Calculations on a free-standing 2D crystal of InS (under an in-plane biaxial strain of +0.75%) with PBEsol yield an average nearest-neighbor distance of 2.524 angstrom, a thickness d from the bottommost to the topmost atom of 5.125 angstrom, a shortest bond length from In to its first coordination sphere of 2.524 angstrom and a longest In–neighbour distance in the first coordination sphere of 2.779 angstrom.

Calculations on ordered Mg0.25Zn0.75O in Amm2 (ε = -3.6% along [010], all other strain components zero) with PBEsol yield an average nearest-neighbor distance of 1.946 angstrom, a shortest bond length from O to its first coordination sphere of 1.940 angstrom and a longest O–neighbour distance in the first coordination sphere of 1.962 angstrom.

With PBE, we obtain for Rb3BiSbCl9 in P3m1 (on the lattice of Cs3BiSbCl9) an average nearest-neighbor distance of 2.847 angstrom and a mean distance between the rubidium site and the 12 closest atoms of 3.933 angstrom.

Calculations on NiPdSi in P-62m (+2% biaxial (11-20) strain at constant perpendicular cell length) with PBE yield an average nearest-neighbor distance of 2.395 angstrom, a shortest bond length from Si to its first coordination sphere of 2.343 angstrom and a longest Si–neighbour distance in the first coordination sphere of 2.622 angstrom.

Calculations on SnC in P6_3mc (ε = -2.4% along [1-100], all other strain components zero) with PBEsol yield an average nearest-neighbor distance of 2.150 angstrom, a shortest bond length from C to its first coordination sphere of 2.149 angstrom and a longest C–neighbour distance in the first coordination sphere of 2.170 angstrom.

Calculations on MnNiP2S6 in C2 (+2.4% biaxial strain in the (001) plane, other dimensions held) with rev-vdW-DF2 yield an average nearest-neighbor distance of 2.154 angstrom, a shortest bond length from S to its first coordination sphere of 2.060 angstrom and a longest S–neighbour distance in the first coordination sphere of 2.063 angstrom.

With PBEsol, we obtain for NbV2RuO8 in Cm (ε = +2.25% along [001], all other strain components zero) an average nearest-neighbor distance of 1.840 angstrom, a shortest bond length from Nb to its first coordination sphere of 1.797 angstrom and a longest Nb–neighbour distance in the first coordination sphere of 2.266 angstrom.

With PBEsol, we obtain for Sc2ZnGeO6 in I4/m (at the lattice parameters of ZnGa2GeO6) an average nearest-neighbor distance of 1.883 angstrom and a mean distance between the scandium site and the 4 closest atoms of 2.114 angstrom.

Calculations on fluorite-type PtGa2 in Fm-3m (on the lattice of PtAl2) with PBEsol yield an average nearest-neighbor distance of 2.553 angstrom and a mean distance between the gallium site and the 4 closest atoms of 2.553 angstrom.

Calculations on MoNbCN in P3m1 (ε = +1.5% along [0001], all other strain components zero) with r²SCAN yield an average nearest-neighbor distance of 2.185 angstrom, a shortest bond length from C to its first coordination sphere of 2.158 angstrom and a longest C–neighbour distance in the first coordination sphere of 2.236 angstrom.

Calculations on CoGeH3 in Cmcm (on the lattice of CoSnH3) with rev-vdW-DF2 yield an average nearest-neighbor distance of 1.414 angstrom and a mean distance between the germanium site and the 3 closest atoms of 2.279 angstrom.

Calculations on MnCl2 in C2/m (+0.75% shear strain between [100] and [010]) with rev-vdW-DF2 yield an average nearest-neighbor distance of 2.518 angstrom, a shortest bond length from Cl to its first coordination sphere of 2.518 angstrom and a longest Cl–neighbour distance in the first coordination sphere of 2.529 angstrom.

With PBE+D3(BJ), we obtain for Ga2SeS in R3m (+1.12% shear strain between [1-100] and [0001]) an average nearest-neighbor distance of 2.409 angstrom, a shortest bond length from S to its first coordination sphere of 2.371 angstrom and a longest S–neighbour distance in the first coordination sphere of 2.371 angstrom.

Calculations on ordered Mg0.5Zn0.5O in P3m1 (ε = +3.6% along [0001], all other strain components zero) with PBE yield an average nearest-neighbor distance of 2.017 angstrom, a shortest bond length from Mg to its first coordination sphere of 2.003 angstrom and a longest Mg–neighbour distance in the first coordination sphere of 2.036 angstrom.

Calculations on MgCsF3 in Pm-3m (ε = +3% along [111], all other strain components zero) with PBEsol yield an average nearest-neighbor distance of 2.281 angstrom, a shortest bond length from Mg to its first coordination sphere of 2.112 angstrom and a longest Mg–neighbour distance in the first coordination sphere of 2.112 angstrom.

Calculations on ordered Zr0.5Ti0.5Si in Pmn2_1 (ε = +3% along [100], all other strain components zero) with PBE yield an average nearest-neighbor distance of 2.579 angstrom, a shortest bond length from Ti to its first coordination sphere of 2.629 angstrom and a longest Ti–neighbour distance in the first coordination sphere of 2.777 angstrom.

Calculations on a free-standing 2D crystal of Zr2P2ClBr (under an in-plane biaxial strain of +1%) with PBEsol yield an average nearest-neighbor distance of 2.640 angstrom, a thickness d from the bottommost to the topmost atom of 7.337 angstrom, a shortest bond length from Br to its first coordination sphere of 2.862 angstrom and a longest Br–neighbour distance in the first coordination sphere of 2.862 angstrom.

Calculations on BAs in F-43m (at the lattice parameters of BP) with r²SCAN yield an average nearest-neighbor distance of 1.964 angstrom and a mean distance between the arsenic site and the 4 closest atoms of 1.964 angstrom.

Calculations on Sn3Mg2S4Se in Imm2 (at the lattice parameters of Mg2Pb3S4Se) with PBEsol yield an average nearest-neighbor distance of 2.728 angstrom and a mean distance between the tin site and the 6 closest atoms of 2.912 angstrom.

With r²SCAN, we obtain for HfW2TiO8 in Cmmm (+1% uniaxial strain along [001], other dimensions held) an average nearest-neighbor distance of 1.999 angstrom, a shortest bond length from Hf to its first coordination sphere of 2.054 angstrom and a longest Hf–neighbour distance in the first coordination sphere of 2.145 angstrom.

Calculations on VWS2Se2 in P3m1 (on the lattice of TaWS2Se2) with PBE+D3(BJ) yield an average nearest-neighbor distance of 2.440 angstrom and a mean distance between the vanadium site and the 6 closest atoms of 2.437 angstrom.

Calculations on AlGaYN3 in P3m1 (at the lattice parameters of ScGaAlN3) with PBE yield an average nearest-neighbor distance of 1.926 angstrom and a mean distance between the yttrium site and the 4 closest atoms of 2.135 angstrom.

With PBE, we obtain for ordered Sn0.3Ge0.3Si0.4 in Imm2 (ε = +1.5% along [010], all other strain components zero) an average nearest-neighbor distance of 2.520 angstrom, a shortest bond length from Sn to its first coordination sphere of 2.605 angstrom and a longest Sn–neighbour distance in the first coordination sphere of 2.815 angstrom.

Calculations on Ga2InAs2Sb in P3m1 (+2% biaxial (10-10) strain at constant perpendicular cell length) with LDA yield an average nearest-neighbor distance of 2.534 angstrom, a shortest bond length from As to its first coordination sphere of 2.457 angstrom and a longest As–neighbour distance in the first coordination sphere of 2.661 angstrom.